IrMg₂Si₂ (space group P4/mbm)
functional: r2SCAN meta-GGA
DOS near EF (about ±0.4 eV): 0.163 states/eV per atom

Co₄Mn (space group I4/m)
functional: SevenNet-0 (machine-learned potential)
V/N: 10.9 Å^3/atom

Al₃Hf₂Ru (space group R3̄m), neutral aluminum-on-hafnium antisite (AlHf), 24-atom cell, from the pure elements
functional: HSE06 hybrid DFT
remark: doubtful: it includes the strain energy of another functional's geometry
E_f: 0.83 eV

CoFe₅ (space group P3̄m1), cobalt-site zinc (ZnCo), 12.5% Zn
functional: r²SCAN+rVV10
DOS near EF (about ±0.4 eV): 0.992 states/eV per atom
spin polarization ratio near the Fermi energy: -73.32 %
cell spin magnetic moment: 123.5 Bohr magnetons
largest local magnetic moment (spin contribution): 2.882 Bohr magnetons

Ge₃Hf₃Ti₂ (space group P6₃/mcm), germanium-site lead (PbGe), 1 in 12
functional: r2SCAN meta-GGA
DOS near EF (about ±0.4 eV): 0.533 states/eV per atom

CuGa₄La₂Rh₃ (space group P4̄m2), gallium-site indium (InGa) (site 2 of 3), 1 in 16
functional: r2SCAN meta-GGA
substitutional energy: 0.49 eV

ScZrRuAg (space group P4mm), (110) surface, 6.7 Å film
functional: HSEsol+SOC
remark: doubtful: it includes the strain energy of another functional's geometry
surface energy: 1.66 J/m^2

PdNiAu6 (space group I4/mmm), (100) surface, 8.1 Å film
functional: r2SCAN meta-GGA
surface energy: 1.24 J/m^2

Cs2S (space group Pnma), (110) surface, 13.5 Å film
functional: rev-vdW-DF2
remark: doubtful: it includes the strain energy of another functional's geometry
surface energy: 0.27 J/m^2

Mo₂Se₃Te₃W (space group Cm), isolated sheet, 2 layers
functional: vdW-DF-cx
electron effective mass: 0.52 m_0

BiLa₃NP (space group P2₁/m), neutral lanthanum-site vacancy (VLa) (5-fold site), 24-atom cell
functional: r2SCAN meta-GGA
average outward movement of the atoms coordinating the defect site: 0.037 Å
maximum change in position of a host atom: 0.222 Å

AlMo(100) slab (space group P4/nmm), 9.6 Å film
functional: r2SCAN meta-GGA
average nearest-neighbor distance: 2.607 Å
slab thickness between the outermost nuclei: 8.111 Å
min. internuclear distance: 2.474 Å

MoSiTa(100) slab (space group Pnma), 13.6 Å film
functional: BEEF-vdW
DOS near EF (about ±0.2 eV): 0.736 states/eV per atom

PtS2O8 (space group C2/m), Sb substituting for Pt, 1 in 4
functional: r²SCAN+D3(BJ)
unit-cell parameter a: 9.755 Å
b-axis length: 6.588 Å
lattice parameter c: 4.611 Å
mean dopant–neighbour distance over the 6 closest atoms: 2.155 Å
relative change in volume per atom: 1.230 %

AsGaMg (space group C2)
functional: HSE06 hybrid DFT
remark: doubtful: it includes the strain energy of another functional's geometry
formation energy: -0.41 eV per atom

beta-Ga₂Se₃, gallium-site titanium (TiGa) (site 2 of 2), 1 in 12
functional: HSE06 hybrid DFT
remark: doubtful: it includes the strain energy of another functional's geometry
substitutional energy: -0.77 eV